## InAl4P3Sb2 [R3m]
WC results
calculated minimum direct band gap: 0.544 eV

## AgF (silver fluoride) [P6_3/mmc], neutral F self-interstitial, periodic cell with 36 atoms
GGA-PBEsol results
average DOS within approximately ±0.4 eV of the Fermi level: 0.678 states/eV per atom

## Ti3Ta2Nb2Ru7 [Pm]
r²SCAN results
unit-cell edge length a: 7.148 Å
b-axis length: 3.077 Å
cell length c: 9.702 Å

## PdCu3N [Pm-3m], Pb substituting for Pd, 1 in 8
r²SCAN results
average DOS within approximately ±0.4 eV of the Fermi level: 0.187 states/eV per atom

## Ba2MgAsSb [Cmc2_1]
GGA-PBEsol results
electron effective mass m*: 0.36 m0

## V2GaC (vanadium gallium carbide) [R3m], (11-20) face, 5.8 Å slab
TM results
average DOS within approximately ±0.2 eV of the Fermi level: 0.644 states/eV per atom
spin polarization near the Fermi level: 19.54 %
max. atomic spin moment m_s: 0.781 μB

## Sc4Zn6SiGe [Fmm2]
r²SCAN results
calculated band gap E_g: 0.00 eV

## MgHgS2 (magnesium mercury sulfide) [Pna2_1], (100) face, 14.2 Å slab
rSCAN results
ionization energy: 6.31 eV

## K3TiCl6 [R-3]
HSE results
magnetic moment: 0.10 μB/atom

## Sr5BiAs2 [I4/mcm], neutral Sr vacancy (4-fold site), 32-atom cell
HSE results
average DOS within approximately ±0.4 eV of the Fermi level: 0.232 states/eV per atom

## RuIr5 [P4/mmm], (110) surface, 7.6 Å film
GGA-PBEsol results
average DOS within approximately ±0.2 eV of the Fermi level: 1.303 states/eV per atom

## AuAsO4 [I-4]
GGA-PBEsol results
bulk modulus: 52 GPa